We ran PBEsol on Cr3 K1 S5 (C2/m) (remark: not the ground state; doubtful: it relaxed to a cell whose proportions differ from the given one's by over 8%) and found that its maximum atom-resolved spin moment is 2.783 Bohr magnetons.

When the (11-20) surface of Mn2SnF6 (P-31m) (5.5 Å film) is calculated with r2SCAN+rVV10, the maximum atom-resolved spin moment is 4.286 Bohr magnetons.

We ran HSEsol on a substitutional Br impurity at the O site (Br$_{O}$) (4-fold site) in Ba4 O9 Ta2 (P6$_{3}$/m) (1 in 18) (remark: doubtful: differences from other cells or methods may come from unequal k-meshes, smearings or other settings) and found that its maximum atom-resolved spin moment is 0.290 Bohr magnetons.

We ran TM on PrZnSbO (P4/nmm) (remark: doubtful) and found that its maximum atom-resolved spin moment is 1.916 Bohr magnetons.

We ran AM05+U on BaCuSi2O6 (I4/mmm) and found that its maximum atom-resolved spin moment is 0.639 Bohr magnetons.

When the (100) face of Co1 Fe1 Ni3 (I4mm) (4.9 Å film) is calculated with HSE06, the maximum atom-resolved spin moment is 3.336 Bohr magnetons.

We ran PBEsol+SOC on Na3NpO4 (Fmmm) (remark: doubtful: the moment doesn't fit the electron count, so bands are partly filled on this k-mesh) and found that its maximum atom-resolved spin moment is 1.774 Bohr magnetons and its largest orbital moment magnitude on any atom is 1.363 Bohr magnetons.

We ran r2SCAN on a (110) film of Cs2NaTiCl6 (about 11 Å thick) and found that its maximum atom-resolved spin moment is 0.879 Bohr magnetons.